Calculated properties

polar o-phase (Pca21) HfO₂ (010) film with 6 layers of metal ions and vacuum on both sides, polar axis c, with 1 NH3 taken up on each face per 26 Å² cell by one-shot HSE06 on r2SCAN+rVV10 orbitals and geometries (remark: not checked against measurements; sensitive to the arrangement of H; the k-mesh can miss a band edge) -> energy from the valence band maximum to the vacuum level (average of both surfaces) 6.05 eV, electron affinity averaged over both surfaces 0.76 eV, computed energy band gap (counting any surface states) 5.29 eV
gas-phase ion-pair formation e⁻ + MoO(NMe2)2 → Mo(NMe2)2⁺ + O⁻ + e⁻ by r2SCAN-D4//ωB97X-D3(BJ) (remark: not checked against measurements) -> 0 K thermochemical limit for the reaction 10.99 eV
interstitial H near the interface of SiO2 on Si0.75Ge0.25(001) strained to Si, 5.4 Å into the amorphous SiO2 from interface 1, bonded to 1 O at charge +1, bonded to 1 Si at charge -1 by hybrid DFT (HSE06) (remark: one site in one model; its depth differs with its charge; this method missed its lab check) -> thermodynamic charge-state transition energy (+1/-1) from the valence band top of Si₀.₇₅Ge₀.₂₅ 0.53 eV, trap depth below the Si₀.₇₅Ge₀.₂₅ conduction band edge, +1/-1 transition 0.38 eV, +1/-1 CTL referenced to the VBM of amorphous SiO₂ 4.59 eV, depth of the (+1/-1) defect level below the conduction band edge of amorphous SiO₂ 2.88 eV
an isolated pair of neutral Si and Pt atoms, lowest electronic state found, spin-unrestricted by scalar-relativistic Hartree-Fock (remark: unlike r2SCAN's) -> number of unpaired electrons (nα − nβ) at r = 1.2 Å 2
As dangling bond (backed by one Al, one Ga and one In) with added OH near the interface of Al2O3 on As-terminated In0.5Ga0.5As(001), 0.8 Å into the In0.5Ga0.5As from interface 2, the lower As-terminated (001) face of In0.5Ga0.5As against Al2O3 by hybrid DFT (HSE06) (remark: one site in one model; a lower structure may be missing; the passivant doesn't stay bonded at the defect; the defect moves or rebonds away from this site; this method missed its lab check) -> thermodynamic charge-state transition energy (-1/-2) from the valence band top of In₀.₅Ga₀.₅As 0.41 eV
the reaction CCHCHCHCCH2CH2CHO* → CCHCHCHCCH2CH2CO* + H* on Rh(111) by r2SCAN+rVV10//rev-vdW-DF2 (remark: the same calculation in rev-vdW-DF2 missed its lab check; the slab's lower magnetic state isn't used) -> transition-state energy relative to the adsorbed reactant 0.14 eV
hydroxylated monoclinic ZrO₂ (-111) surface with a bridging OH density of 4.5 nm⁻², reaction [C5H13O2Si]* + Ru(EtCp)2 → EtCp* + [C5H13O2Si]Ru(EtCp)* (Ru(EtCp)2 = bis(ethylcyclopentadienyl)ruthenium) at a full inhibitor layer of trimethoxy(propyl)silane (bound by Si(nPr)(OMe)3 + H* → SiC5H13O2* + CH4O; 2.3 per nm²), 1.33 nm² cell, gas at 10 Pa by transition-state theory on optB88-vdW//r2SCAN+rVV10 (remark: not checked against measurements; from a constrained structure, not a true saddle; with estimated vibrations) -> log k (base 10, k in s⁻¹) for the surface reaction from the adsorbed state at 250 °C -37.1
acetic acid adsorbed on Ru(0001), with a quarter layer of O in hcp hollows (2×2), coverage 0.99 per nm², intact by vdW-DF2 -> shortest interfacial O-Ru bond, adsorbate O to substrate Ru 2.24 Å